crystal; symmetry; system; method; remark; result
Ir₂Fe; P2₁/m; neutral V_{Ir} defect (next to 6 Fe and 6 Ir), 24-atom simulation cell, Ir-rich chemical potentials; DFT-PBEsol; -; defect formation energy 2.4 eV
Al₂RhRu₂Nb; P4mm; Au_{Ru} defect (8-fold site), 1 in every 8 substituted; DFT (r2SCAN); -; "lattice parameter a 3.016 Å; cell parameter along the c axis 9.413 Å; mean dopant–neighbour distance over the 8 closest atoms 2.671 Å; lattice volume change on a per-atom basis 0.494 %"
Al₂MgBa₂As₄; C2/m; neutral V_{As} defect (3-fold site), cell size N_atoms = 36; hybrid DFT (HSE06); -; "computed width of the largest electronic gap close to EF 0.584 eV; computed HOMO-LUMO gap 0.000 eV"
SnCuAg₂Te₄; I4̄2m; (100) face, thickness t = 12.2 Å; BEEF-vdW; doubtful: it includes the strain energy of another functional's geometry; surface formation energy 0.4 J m⁻²
Y₂NBi; P4/nmm; (100) face, thickness t = 11.3 Å; HSEsol; doubtful: it includes the strain energy of another functional's geometry; surface formation energy 1.2 J m⁻²
D022 titanium trialuminide; I4/mmm; In_{Ti} defect, 1 in every 16 substituted; HSE12s; -; density of states within about 0.4 eV of the Fermi energy 0.353 states/eV per atom
InTi₈; I4/mmm; (100) face, thickness t = 13.3 Å; r2SCAN+D3(BJ)-ATM; -; work function φ 3.2 eV
HgCd₂MgS₄; I4̄2m; As_{S} defect, 1 in every 16 substituted; DFT (r2SCAN); doubtful; "total magnetization of the cell 0.333 Bohr magnetons; largest atomic spin magnetic moment 0.107 Bohr magnetons"
ZrHfY₂N₄; P2/m; neutral Zr_{Hf} defect, cell size N_atoms = 32; mBEEF; -; density of states within about 0.4 eV of the Fermi energy 0.225 states/eV per atom
FeIrO4; I41md; Co substituting for Fe, 1 in 4; MGGAC; doubtful; "density of states within about 0.4 eV of the Fermi energy 0.427 states/eV per atom; spin polarisation of the electronic states near the Fermi level 0.31 %; total magnetization of the cell 0.395 Bohr magnetons; largest atomic spin magnetic moment 3.693 Bohr magnetons"
Au₂CaBa; P4/mmm; (110) face, thickness t = 8.0 Å; r2SCAN+D4; -; work function φ 2.5 eV
ZnCdS₂; -; film, in (110) orientation,, ~10 Å thick ({21-30} of the parent hexagonal lattice); DFT-PBEsol; -; "lattice parameter a 6.456 Å; lattice constant b 10.45 Å; average nearest-neighbor distance 2.321 Å; height difference Δz between the highest and lowest atoms 10.43 Å"
PdTaF6; -; sheet; DFT (r2SCAN); -; work function φ 6.1 eV
Hf₂CN₄; P3̄m1; (101̄1) face, thickness t = 8.5 Å; hybrid DFT (HSE06); -; "average nearest-neighbor distance 1.705 Å; distance between the top and bottom atomic planes of the slab 7.239 Å; shortest interatomic distance 1.218 Å"
Zr2IBr5; Amm2; neutral Br vacancy (site 2 of 3), 32-atom cell, from the pure elements; DFT (LDA); doubtful: it includes the strain energy of another functional's geometry; defect formation energy 4.1 eV
ZnAg₂Ca₃; P4/mmm; (101) face, thickness t = 10.3 Å; hybrid DFT (HSE06); -; work function φ 3.1 eV